Simulation summary

Task: estimate the r2SCAN+rVV10 result for a freestanding (101)-oriented ZrO2 thin film 8 cation layers thick, cut from the ferroelectric orthorhombic Pca2_1 phase (polar axis along c, 3 H2O adsorbed on each surface per 37 Å² cell) (remark: not checked against measurements; it may have no barrier to the lower form; only metastable).
Answer: relative change in interlayer spacing from the bulk value for cation layers 1 and 2 (layer 1 at the positive face of the polarisation) -9.4 %, relative change in interlayer spacing from the bulk value for cation layers 2 and 3 (layer 1 at the positive face of the polarisation) 2.3 %, relative change in interlayer spacing from the bulk value for cation layers 3 and 4 (layer 1 at the positive face of the polarisation) 1.0 %, relative change in interlayer spacing from the bulk value for cation layers 4 and 5 (layer 1 at the positive face of the polarisation) 0.9 %, relative change in interlayer spacing from the bulk value for cation layers 5 and 6 (layer 1 at the positive face of the polarisation) 1.4 % and relative change in interlayer spacing from the bulk value for cation layers 6 and 7 (layer 1 at the positive face of the polarisation) 0.1 %

Q: What does r2SCAN+rVV10 give for an isolated slab with 4 metal-atom layers built from bulk antipolar Pbca Hf0.5Zr0.5O2 in the (100) orientation (Miller indices referred to a 10.0 × 5.2 × 5.1 Å cell, alternating Hf and Zr planes, clean surface) (remark: this method missed its lab check)?
A: The interlayer relaxation between cation layers 1 and 2 relative to the bulk (numbered from the surface, averaged over both faces) is -2.4 % and the interlayer relaxation between cation layers 2 and 3 relative to the bulk (numbered from the surface, averaged over both faces) is 0.4 %.

Task: estimate the r2SCAN+rVV10 result for an isolated slab with 6 metal-atom layers built from bulk antipolar Pbca HfO2 in the (001) orientation (indices based on a 10.0 × 5.2 × 5.0 Å unit cell, +1.5% in-plane biaxial strain, no adsorbates) (remark: this method missed its lab check).
Answer: interlayer relaxation between cation layers 1 and 2 relative to the bulk (numbered from the surface, averaged over both faces) -2.1 %, interlayer relaxation between cation layers 2 and 3 relative to the bulk (numbered from the surface, averaged over both faces) 0.1 % and interlayer relaxation between cation layers 3 and 4 relative to the bulk (numbered from the surface, averaged over both faces) -0.2 %

Q: What does r2SCAN+rVV10 give for a wurtzite ZnO (10-10) slab model (space group P63mc, 6 cation layers, no substrate) (2×1 slab model with a 34 Å² cross section, 2 HF added to each of its two faces) (remark: not checked against measurements)?
A: The interlayer relaxation between cation layers 1 and 2 relative to the bulk (numbered from the surface, averaged over both faces) is 1.6 %, the interlayer relaxation between cation layers 2 and 3 relative to the bulk (numbered from the surface, averaged over both faces) is 0.3 % and the interlayer relaxation between cation layers 3 and 4 relative to the bulk (numbered from the surface, averaged over both faces) is 0.2 %.